Simulation summary

ordered Ga0.75Al0.25N (Pm)
functional: r²SCAN+rVV10
splitting between the lowest and next conduction bands at the conduction band minimum: 2.41 eV
minimum VB1–VB2 splitting over states near the VBM: 0.01 eV
effective hole mass m_h* along the direction of smallest mass: 1.07 m₀
effective hole mass m_h* along the direction of largest mass: 2.20 m₀
magnitude of the exchange splitting of the valence band edge: 0.00 eV
vertical energy spacing from the valence band edge to the next band below: 0.03 eV

B2 ScCu (Pm-3m), (110) surface
functional: the study of adsorption in HSE06 (starting from r²SCAN's structures)
hybrid-DFT (HSE06) adsorption energy for *H: -0.93 eV
hybrid-DFT (HSE06) adsorption energy for *N: -2.18 eV
HSE06 adsorption energy difference ΔE_H* − ΔE_N*: 1.24 eV

MgCdSe2 (P-4m2)
functional: r²SCAN+rVV10
V/N: 27.1 Å³/atom

Li2NiOF2 (I4/mmm)
functional: r²SCAN+rVV10
bulk modulus K: 122 GPa

Bi3O2Se3 (I4/mmm)
functional: GLLB-SC
theoretical difference between the direct and fundamental band gaps (GLLB-SC): 0.01 eV

V3MoRu2 (P-3m1)
functional: r2SCAN
theoretical density: 9.17 g/cm³
energy above the convex hull of competing phases: -4 meV atom⁻¹
cohesive energy E_c: 5.69 eV per atom
DOS at E_F: 0.84 per eV per atom

CsCl-type RuSi, V as a dilute alloying solute
functional: r2SCAN
dissolution energy of vanadium: -0.96 eV
solution energy of V at the solubility limit: 0.31 eV
V solute misfit volume ΔV: 2.1 Å³

FeNi7 (Fm-3m), (111)-oriented surface
functional: r2SCAN
remark: on the FeNi3 side of (111), C next to Ni, O to Fe and Ni
ΔE‡_diss(CO2*, r²SCAN): 0.37 eV
energy barrier for dissociating gaseous CO2 on the surface (r²SCAN): 0.207 eV

SrLaO2(O2) (Amm2), (001)-oriented surface, another cut
functional: r²SCAN+rVV10
remark: may be polar
surface formation energy: 0.73 J m⁻²

Ho3Cu7Si4 (C2/m), (112)-oriented surface
functional: r2SCAN
remark: on (112), next to Cu and Ho
energy barrier for dissociating gaseous H2 on the surface (r²SCAN): 0.01 eV
ΔE‡_diss(H2*, r²SCAN): 0.21 eV
transition-state energy E_TS for dissociative adsorption of H2 (r²SCAN): 0.01 eV
H2 dissociated-state energy with the fragments next to each other (r2SCAN meta-GGA): -0.97 eV

Rb2In7Bi (P4mm), elements: metals
functional: r²SCAN+rVV10
minimum swap energy ΔE_swap over pairs of unlike atoms: 0.07 eV

SrGaGeH (P3m1), (11-20) surface
functional: r2SCAN
IP: 3.90 eV